We ran r2SCAN ΔSCF on the Ta–N complex (Ta(Hf)–N(O)) in ordered Hf0.5Zr0.5O2 (Pc) (polar orthorhombic phase, Hf and Zr in alternate (001) planes, charge +2, on the O site with 2 Hf at 2.04 to 2.13 Å and 1 Zr at 2.17 Å, atom: Ta with 6 O at 1.97 to 2.10 Å and 1 N at 2.13 Å, part of the defect) (remark: such values missed their lab check, which had only other elements; the frozen core may make Ta's shifts 10 to 20% too large) and found that its Ta 4f XPS chemical shift vs. Ta on the Hf site (q = +1) is -0.05 eV, its initial-state contribution to the Ta 4f core-level shift relative to substitutional Ta on the Hf site in charge state +1 is -0.05 eV and its final-state screening term in ΔE_B(Ta 4f) relative to Ta_Hf(q = +1) is 0.00 eV. When a Ga atom (bonded to 4 O at 1.80 to 1.89 Å) in amorphous ternary oxide containing gallium and zinc in a mole ratio of 1 to 1 (defect-free, quenched sample 5) is calculated with HSE06 on r2SCAN geometries (remark: such values missed their lab check; a learned potential made the glass), the ⁷¹Ga quadrupolar coupling constant C_Q is -19.4 MHz.